| compound | space group | case | functional | remark | result |
|---|---|---|---|---|---|
| tetragonal SrPd2As2 | I4/mmm | - | PET-MAD-S 1.6 (machine-learned potential) | - | E_form -0.8 eV per atom |
| tetragonal Ba2SbTaO6 | P4/mmm | - | r2SCAN | - | DOS near E_F (about ±0.2 eV) 0.109 states/eV per atom |
| orthorhombic YIn2GaN4 | Pmm2 | - | PBEsol | doubtful | DOS near E_F (about ±0.2 eV) 0.066 states/eV per atom |
| orthorhombic Mn2FeNi3 | Pmmm | -3% strain applied along the [100] axis | r2SCAN | - | magnetic moment 1.8 Bohr magnetons per atom |